First-principles data

Q: What does DFT (PBEsol) give for the band of the O-H stretch of weakly hydrogen-bonded OH bonded to Si (one mode per cell) at the reacting site after the step Si-O-H* + HfCl4 → Si-O-HfCl3* + HCl (earlier: SiCl4 binds at O-H and loses Cl as HCl, then H2O replaces the grafted group's Cl with OH, releasing HCl (three times)) on α-cristobalite SiO2(101) with a single-silanol density of 4.9 nm⁻² (1.6 nm² cell) (remark: not checked against measurements; the product may have lower forms)?
A: The out-of-plane IR intensity per cell is 170 km/mol.

Task: estimate the HISS result for Zn_i near the a-Al2O3/a-InGa3Zn2O8 interface (0.7 Å into the amorphous InGa3Zn2O8 from interface 2, bonded to 4 O at charge +2) (remark: one site in one model; shallow levels aren't counted; includes a wider rearrangement of the stack).
Answer: stable charge state across the a-InGa3Zn2O8 band gap 2 e

Task: estimate the DFT (PBEsol) result for substitutional Cl on the Rh site at the Σ3 (112)[1-10] symmetric tilt grain boundary of CsCl-type RhAl (solute coverage of one atom per 0.87 nm²) (remark: not checked against measurements).
Answer: min E_seg vs. substitutional solute in bulk RhAl (E_seg < 0: segregation favored) -1.28 eV

Task: estimate the TASK result for N on Si's site near the interface of SiO2 on Si(001) (model 2) (0.8 Å into the amorphous SiO2 from interface 1) (remark: one site in one model; shallow levels aren't counted; includes a wider rearrangement of the stack; its rebonding leaves an atom further out short of a bond; its depth differs with its charge).
Answer: ground-state charge state in the p-type limit (E_F at the Si VBM) 1 e and q at E_F = E_CBM of Si -1 e

Task: estimate the harmonic transition-state theory on rev-vdW-DF2 result for the surface reaction MoO2Cl2_ads → MoO2Cl_ads + Cl_ads on Mo(321) with 5.4 × 10¹⁴ cm⁻² of preadsorbed Al (1.11 nm² cell) (remark: this method missed its lab check on clean surfaces' barriers; may be too fast, as any rise to the separated fragments isn't counted).
Answer: log₁₀ of the surface reaction probability per collision from the gas phase at 300 °C 0.0

Q: What does ωB97M-V/SMD//B3LYP-D4 give for the first transition state (TS1) of aqueous Si–N bond cleavage by H2O, assisted by NH3, in the Si(NHSiH3)(OH)2-NHSiH3 cluster model of silicon nitride (3 further explicit waters, etchant at 1 mol/L, associative path; at this point: Si-O forms and H transfer)?
A: The Wiberg bond index of the Si–N bond to the leaving group is 0.74, the net atomic charge of the silicon centre from intrinsic atomic orbitals is 1.77 e, the IAO charge on the leaving N is -1.18 e and the Wiberg bond index (WBI) for the incipient Si–O bond is 0.41.

Q: What does r2SCAN+rVV10 give for the etch reaction Fe(s) + 2 HCl(g) + TMEDA(g) → FeCl2(TMEDA)(g) + H2(g) (TMEDA = tetramethylethylenediamine) of bulk Fe crystal in Im-3m?
A: The net reaction energy per atom removed is -1.69 eV.

Q: What does r2SCAN meta-GGA give for AlSb in F-43m (in tension along [110], other stresses relaxed)?
A: The lateral strain ε_lat normal to the plane containing the load axis and [001] at 15% longitudinal tensile strain is -0.1 %, the lateral strain ε_lat normal to the plane containing the load axis and [001] at 17.5% longitudinal tensile strain is 0.0 %, the lateral strain ε_lat normal to the plane containing the load axis and [001] at 20% longitudinal tensile strain is 0.1 %, the lateral strain ε_lat normal to the plane containing the load axis and [001] at 22.5% longitudinal tensile strain is 0.1 %, the lateral strain ε_lat normal to the plane containing the load axis and [001] at 25% longitudinal tensile strain is 0.1 % and the lateral strain ε_lat normal to the plane containing the load axis and [001] at 27.5% longitudinal tensile strain is 0.0 %.

Q: What does PBEsol on HSE06 geometries give for an Al–Al defect pair (Al_In–Al_In) in cubic In2O3 (charge +1, spin 1/2, on the In site with 6 O at a mean 2.18 Å and the In site with 6 O at a mean 2.19 Å, about C1 symmetry, nucleus: In with 6 O at 2.11 to 2.32 Å, 2.32 Å from the atom with the most spin)?
A: The C_Q(¹¹⁵In) is -150 MHz and the spin density integrated over the atom's Voronoi cell is -0.003 electrons.

Q: What does HSE06 ΔSCF give for a Ge atom (bonded to 3 Si at 2.37 to 2.41 Å and 1 Ge at 2.44 Å; 3.8 Å from the defect's centre; 4.9 Å into the Si0.5Ge0.5 from the interface) at a Ge vacancy (charge -1; spin moment 1 μB; 2.1 Å into the Si0.5Ge0.5 from the interface) in a stack of coherently strained Si0.5Ge0.5 on (001) silicon (remark: atoms' shifts narrowly missed their lab check; one small model of the interface; the mean of any spin-split line)?
A: The Ge 2p CLS vs. the mean BE in the defect-free Si0.5Ge0.5 interior is -0.34 eV.

Task: estimate the LAK on r2SCAN geometries result for an O atom (bonded to 1 In and 2 Ga at 1.88 to 2.15 Å) in amorphous InGaZnO_x (In/Ga/Zn molar ratio 2/3/1) (defect-free, quenched sample 3) (remark: such values missed their lab check; a learned potential made the glass).
Answer: ¹⁷O C_Q 5.39 MHz

Q: What does rev-vdW-DF2//r2SCAN+rVV10 give for the reaction SiH3* + H* → SiH2* + H2(g) (elimination from an adsorbed fragment; the group's H leaves with the other site's H) at the two atoms of one dimer (Si-SiH3 and Si-H) on otherwise H-covered 3C-SiC(001)-2×1 (1.52 nm² cell) (remark: not checked against measurements)?
A: The overall reaction energy to separated products, best site found is 1.77 eV.

Task: estimate the HSE06 hybrid DFT result for S added to a regular C-C bond near the SiO2/4H-SiC polar-face interface (model 4) (1.1 Å into the 4H-SiC from interface 1, the Si face, (0001), of 4H-SiC against SiO2) (remark: one site in one model; not checked against measurements).
Answer: sulfur binding energy (positive when bound, relative to the free atom) for a charge-conserving reaction at q = -1 1.48 eV and sulfur binding energy (positive when bound, relative to the free atom) for a charge-conserving reaction at q = -2 1.64 eV

Task: estimate the HSE06 hybrid DFT result for a Cr-on-Ga substitution (Cr_Ga) in zinc-blende GaP in F-43m (charge 0, spin 3/2, about C3v symmetry, nucleus: Ga with 4 P at 2.35 to 2.36 Å, 3.81 Å from the atom with the most spin, mean of 3 alike) (remark: the isotropic part lacks core polarization).
Answer: ⁶⁹Ga principal hyperfine coupling constant (smallest in magnitude) 10.4 MHz, middle principal value of A(⁶⁹Ga) by magnitude 10.8 MHz and principal value of A(⁶⁹Ga) with the greatest magnitude 11.3 MHz

Q: What does PBEsol ΔSCF on r2SCAN+rVV10 geometries give for a surface Ta atom (bonded to H and 10 Ta; 0.1 Å below the adsorbate-free surface's top heavy atom) beside reacted AlMe3 (split into C2H5Al (on Ta), H (on Ta) and CH3 (on Ta)) on bare Ta(110) (coverage 0.81 per nm²) (remark: its lab check passed, but had no case like this; other products may be lower)?
A: The Ta 4f7/2 BE (vs. E_F, one-point calibration to experiment) is 21.85 eV and the Ta 4f7/2 binding energy shift relative to the substrate peak is 0.28 eV.

Q: What does r2SCAN ΔSCF on r2SCAN+rVV10 geometries give for a surface N atom (bonded to 3 Ti, and to Si of the adsorbate; 0.1 Å above the adsorbate-free surface's top heavy atom) beside the adsorbed product of the step N-H* + SiH(NMe2)3 → N-SiH(NMe2)2* + HNMe2 on (111) face of TiN with NH filling all positions of the missing next nitrogen layer (coverage 1.08 per nm²) (remark: its lab check passed, but had no case like this; an idealized termination; the product may have lower forms)?
A: The N 1s BE (vs. E_F, one-point calibration to experiment) is 396.44 eV, the N 1s binding energy shift relative to the substrate peak is -0.78 eV, the initial-state term of ΔE_B(N 1s) relative to the substrate line is -1.15 eV and the final-state (screening) contribution to the N 1s binding energy shift from the substrate line is 0.37 eV.